Calculated properties

Q: What does LAK + Boltzmann transport with a constant mean free path give for tetragonal Sc₂Ir₅SiB₂ in No. 127 (r²SCAN geometry) (remark: the same calculation in r2SCAN missed its lab check; so anisotropic that a polycrystal's value can lie far from the mean)?
A: The effective carrier density derived from the magnitude of the averaged Hall coefficient at 295 K is 1.00 ×10²² cm⁻³ and the ratio of Hall mobility to mean free path (in nm) at 295 K is 2.71 cm² V⁻¹ s⁻¹.

Task: estimate the r²SCAN result for an O atom (bonded to 3 In; 2.89 Å from the defect) at an O vacancy holding two H (charge 0; as two H on metals; the missing O was bonded to 2 In, 1 Ga and 1 Zn; nearest metals Ga at 2.2 Å, Zn at 2.2 Å, In at 2.2 Å, In at 2.3 Å and In at 3.6 Å) in amorphous In-Ga-Zn oxide (In:Ga:Zn = 10:1:1) (remark: such values missed their lab check; a learned potential made the glass).
Answer: C_Q(¹⁷O) 3.35 MHz and EFG asymmetry parameter η 0.46

Q: What does RPBE//rev-vdW-DF2 give for SiCl₃CH₃* dissociation to SiCl₂CH₃* + Cl* on the CoSi(100) surface exposing both Co and Si (remark: not checked against measurements; an adsorbed state has a lower form, perhaps behind a barrier)?
A: The reaction energy relative to isolated adsorbed species, without coadsorbate interactions is -0.67 eV.

Q: What does r2SCAN+rVV10 give for a free-standing (101) slab of polar orthorhombic (Pca21) Hf₀.₅Zr₀.₅O₂ with 8 cation layers (c as the polar axis, Hf and Zr alternating plane by plane, each face of the 37 Å² slab cell carrying 3 × (NH instead of O)) (remark: not checked against measurements; it may have no barrier to the lower form; only metastable)?
A: The mean cation–N bond length for 3-coordinate N on the negatively polarized surface is 2.05 Å, the average Bader charge of N bonded to 3 cations at the negative polar face is -1.58 e, the mean bond length ⟨d⟩ between NH and its 3 cation neighbours on the face with negative bound charge is 2.27 Å, the average Bader charge of NH coordinated to 3 cations on the negatively polarized surface is -1.27 e, the average bond length of NH₂ coordinated to 1 cation on the negatively polarized surface is 2.06 Å and the mean atoms-in-molecules (AIM) charge of NH₂ linked to 1 cation on the negatively poled face is -0.62 e.

Task: estimate the r2SCAN+rVV10 result for bis(tert-butylimido)bis(dimethylamido)molybdenum adsorbed on a full inhibitor layer of bis(dimethylamino)dimethylsilane (bound by SiMe2(NMe2)2 + H* → SiC4H12N* + C2H7N; 2.1 per nm²) on amorphous SiO2 with 4.1 OH per nm² (1.45 nm² cell) (remark: not checked against measurements; one patch of a glass that a learned potential made; the slab has a lower form).
Answer: molecular adsorption energy (negative if bound) -0.79 eV

Task: estimate the CCSD(T)//ωB97X-D3(BJ) result for the gas-phase electron-impact dissociative ionization RuS₃ + e⁻ → S⁺ + RuS₂ + 2e⁻ (remark: not checked against measurements; some of this molecule's thresholds have a large triples correction; a ground state's spin is unsure).
Answer: thermochemical reaction threshold ΔE(0 K) 14.34 eV

Task: estimate the RPBE result for Nb on the Ru site in B2 RuAl (remark: not checked against measurements).
Answer: elastic dipole P, with Pij = P δij (positive for expansion of the host) 8.7 eV

Task: estimate the scalar-relativistic ωB97M-V result for the Ru–Os pair (neutral atoms, isolated) (lowest state found, referenced to the free atoms) (remark: not checked against measurements; lacks spin-orbit coupling, which matters here).
Answer: pair interaction energy at an interatomic distance of 1.1 Å 139.2 eV, pair interaction energy at an interatomic distance of 1.2 Å 82.32 eV, pair interaction energy at an interatomic distance of 1.3 Å 47.48 eV, pair interaction energy at an interatomic distance of 1.4 Å 26.30 eV, pair interaction energy at an interatomic distance of 1.5 Å 13.62 eV and pair interaction energy at an interatomic distance of 1.6 Å 6.046 eV

Q: What does RPBE ΔSCF on r2SCAN+rVV10 geometries give for a Co atom (in C6H5CoO; bonded to 6 C, and to 2 Ir of the surface) of reacted CoCp(CO)2 (split into C6H5CoO (on Ir) and CO (on Ir)) on Ir(111), with a quarter layer of O in fcc hollows (2×2) (coverage 0.98 per nm²) (remark: not checked against measurements; other products may be lower; less sure for a transition metal in a compound)?
A: The core-level Co 2p3/2 binding-energy shift (relative to Co bonded to 7 C in gaseous CoCp(CO)2, after adding the adsorbate-free surface's work function) is -2.00 eV.

Q: What does r2SCAN ΔSCF on HSE06 geometries give for an Al atom (bonded to 3 O at 1.80 to 1.83 Å and 1 As at 2.41 Å; 1.3 Å into the amorphous Al2O3 from the interface) in a stack of Al2O3 on As-terminated GaAs(001) (remark: atoms' shifts narrowly missed their lab check; one small model of the interface; the frozen core made Al's shifts 12% off in test molecules)?
A: The Al 2p binding energy shift relative to the average inside the amorphous Al₂O₃ is -0.57 eV.

Task: estimate the HSE06 on r2SCAN geometries result for an O atom (bonded to 2 In and 2 Ga; to 2 In and 1 Ga without the defect; 2.19 Å from the defect) at an O vacancy holding two H (charge +2; as one H on metal and a hydroxyl; the missing O was bonded to 2 Ga and 1 Zn; nearest metals Ga at 1.8 Å, Ga at 1.9 Å, Zn at 2.1 Å, Ga at 2.5 Å and Ga at 3.7 Å) in amorphous 2:1:1 indium-gallium-zinc oxide (remark: such values missed their lab check; a learned potential made the glass).
Answer: C_Q(¹⁷O) 2.94 MHz

Task: estimate the PBEsol ΔSCF on r2SCAN+rVV10 geometries result for a C atom (bonded to O and 2 C; one of 2 alike) of intact adsorbed acetylacetone (enol) on non-crystalline Al₂O₃ carrying 7.2 OH per nm² of surface (areal coverage of 0.90 per square nanometer) (remark: one small patch, and a learned potential made the glass; the surface is metastable, as it has a lower form; less sure, as electrons probably drifted into a level that the hole pulls down).
Answer: C 1s core-level binding energy (CLBE, from the surface's pre-adsorption vacuum level, aligned to one measured peak) 292.92 eV

Q: What does detailed balance with unit sticking on optB88-vdW//rev-vdW-DF2 give for BH2OH adsorbed on Mo(111) (remark: the same calculation in rev-vdW-DF2 missed its lab check on binding energies)?
A: The log10 k_des(200 °C) in s⁻¹ is -1.5, the log10 k_des(300 °C) in s⁻¹ is 1.8 and the log10 k_des(400 °C) in s⁻¹ is 4.0.

Q: What does transition-state theory on RPBE with PBEsol's prefactor give for a single Ru adatom at an A step (with a square microfacet), with Mg in every third site of its edge, of Ru(0001) (remark: the same calculation in r2SCAN+rVV10 missed its lab check on barriers; the adatom is metastable, as it's lower once it enters or rearranges the surface; the added element's arrangement is assumed)?
A: The terrace diffusion hop rate per path at 25 °C is 0.015 s⁻¹, the terrace diffusion hop rate per path at 100 °C is 11 s⁻¹, the terrace diffusion hop rate per path at 250 °C is 22000 s⁻¹ and the terrace diffusion hop rate per path at 400 °C is 1.4e+06 s⁻¹.

Q: What does transition-state theory on optB88-vdW//r2SCAN+rVV10 give for bis(ethylcyclopentadienyl)ruthenium adsorbed on m-ZrO₂(1̄11) hydroxylated with 4.5 bridging OH nm⁻² (cell footprint 1.33 nm², gas pressure set to 10 Pa) (remark: not checked against measurements)?
A: The log10 of the equilibrium fractional coverage by the intact molecule at 250 °C, ignoring reactions is -3.7.

Task: estimate the PBEsol result for wurtzite Ga0.75Sc0.25N with Lu on 2.08% of the cation sites (stress-free, one quasi-random Ga35Sc12LuN48 cell) (remark: not checked against measurements).
Answer: longitudinal acoustic velocity along c (open circuit) 6.98 km s⁻¹

Q: What does HSE06 give for C on the O site in orthorhombic HfO₂ in No. 29 (charge +1, spin 1/2, on the O site with 4 Hf at a mean 2.18 Å, about C1 symmetry, nucleus: Hf with 6 O at 2.05 to 2.25 Å and 1 C at 2.36 Å, 2.36 Å from the atom with the most spin) (remark: the electron may be partly the host's own; the isotropic part lacks core polarization)?
A: The principal component of A(¹⁷⁷Hf) with the smallest absolute value is 69.5 MHz, the ¹⁷⁷Hf A-tensor eigenvalue of intermediate magnitude is 70.8 MHz and the ¹⁷⁷Hf principal hyperfine coupling constant (largest in magnitude) is 94.4 MHz.

Q: What does rev-vdW-DF2 give for Ti(CH3CH(CH3)O)4 adsorbed on Al-terminated γ-TiAl(110)?
A: The shortest adsorbate-surface Ti-Ti bond length is 2.77 Å, the smallest bond length between Ti of the adsorbate and Al of the surface is 2.86 Å, the smallest bond length between O of the adsorbate and Al of the surface is 1.88 Å, the carbon–carbon bond length in the adsorbate is 1.52 Å, the longest intra-adsorbate Ti-O bond length is 2.06 Å and the intra-adsorbate C–O bond length is 1.45 Å.

Task: estimate the transition-state theory with Eckart tunneling on r2SCAN-D4//ωB97X-D3(BJ) result for the protonolysis reaction MoO₂I₂(g) + N₂H₄(g) → MoO₂(NH₂NH)I(g) + HI(g) (remark: the same calculation in ωB97M-V missed its lab check on rates).
Answer: log10 of the high-pressure-limit rate constant (cm³ molecule⁻¹ s⁻¹) at 100 °C -14.3, log10 of the high-pressure-limit rate constant (cm³ molecule⁻¹ s⁻¹) at 200 °C -14.5, log10 of the high-pressure-limit rate constant (cm³ molecule⁻¹ s⁻¹) at 300 °C -14.6 and log10 of the high-pressure-limit rate constant (cm³ molecule⁻¹ s⁻¹) at 400 °C -14.7

Task: estimate the binary-encounter-Bethe (BEB) theory on Hartree-Fock orbitals with an ωB97M-V threshold result for gaseous CFClI2 (name: chlorofluorodiiodomethane) (remark: not checked against measurements).
Answer: total EI cross section (10 eV) 0.0982 Å², total EI cross section (12 eV) 1.05 Å², total EI cross section (15 eV) 3.37 Å², total EI cross section (20 eV) 6.91 Å², total EI cross section (30 eV) 11.4 Å² and total EI cross section (50 eV) 14.6 Å²

Q: What does RPBE//rev-vdW-DF2 give for MoH2Cp2 adsorbed on Si-terminated hexagonal MoSi2(10-11) (remark: the same calculation in rev-vdW-DF2 missed its lab check)?
A: The E_ads (negative if bound) is 0.03 eV and the formation energy (reference species: Mo(s), CH₄(g), H₂(g)) is 13.14 eV.

Task: estimate the r2SCAN+rVV10 result for the reaction ZrCl4 → ZrCl3* + Cl* at a full inhibitor layer of aniline (bound by aniline → C6H6N* + ½ H2; 2.0 per nm²), less one molecule per cell, on bare W(110) (1.48 nm² cell) (remark: not checked against measurements).
Answer: transition-state energy referenced to the reactants at infinite separation -3.60 eV, activation barrier relative to the adsorbed state 0.23 eV and reaction energy to the adsorbed products, relative to the separated reactants -3.61 eV

Task: estimate the LAK ΔSCF on r2SCAN geometries result for an In atom (with a share of the trapped electrons; neighbours O at 2.07, 2.15 and 2.27 Å; nearest metal Ga at 2.70 Å; 2.58 Å from the defect) at interstitial H (charge -1; as a hydroxyl; nearest metals In at 2.6 Å, Ga at 2.6 Å, In at 2.6 Å, Ga at 2.9 Å and Ga at 3.3 Å) in amorphous 1:2:1 indium-gallium-zinc oxide (remark: not checked against measurements; a learned potential made the glass; metals trap two of the electrons, and in HSE06 such forms are almost never as stable as charge +1; includes a lasting rearrangement of the glass; without the cell's charged background, about 0.2 eV higher per unit of positive charge).
Answer: In 3d chemical shift in binding energy, referenced to the average of all In sites in the defect-free film 0.08 eV

Q: What does LC-ωPBE-D3(BJ)/SMD//B3LYP-D4 give for HF-promoted Si–N hydrolysis of the silicon nitride model cluster SiF₃-NHSiH₃ in water (plus 3 explicit H2O, etchant conc. 1 M, proceeding associatively on a path other than the lowest found) (remark: this method missed its lab check; rough, as a constrained structure stands in for a saddle; ωB97M-V's Si-N barriers are far below those from measured etch rates)?
A: The ΔG‡ at 25 °C (maximum rise in G from the reactants or any prior minimum) is 73.6 kJ/mol.